- monoclinic HfO2 (space group P21/c), Mg on Hf's site, charge +1, 1 unpaired electron, no free-carrier scattering, 1e20 defects/cm³, averaged over directions: r2SCAN + T-matrix and Boltzmann transport (remark: this method missed its lab check on dopants that give free carriers; the defect's scattering is probably a little low; leaves out scattering by the defect's spin or reorientation; the host's anharmonic force constants fit less well than usual; rough, as a distortion around the defect is nearly unstable) κ_lat at room temperature with the defect modeled as a pure force-constant perturbation 8.38 W/m·K
- α-Al2O3 (space group R-3c), Mg on Al's site next to N on O's site, in its lowest form at each charge: HSE06 (remark: the supercell may bias an open shell's anisotropy; not checked against measurements) ΔE^f (q = -1, E_F = E_v, hydrostatic, ΔV/V_0 = -1.5%) 171 meV, ΔE^f (q = -1, E_F = E_v, hydrostatic, ΔV/V_0 = +1.5%) -170 meV, formation energy at -2% (001) biaxial strain relative to the unstrained crystal, charge state -1, Fermi level at the valence band maximum 320 meV, formation energy at +2% (001) biaxial strain relative to the unstrained crystal, charge state -1, Fermi level at the valence band maximum -553 meV, change in defect formation energy at -1% strain under uniaxial stress along [100] for charge state -1, most favorable orientation, Fermi level at the VBM 46 meV, change in defect formation energy at +1% strain under uniaxial stress along [100] for charge state -1, most favorable orientation, Fermi level at the VBM -108 meV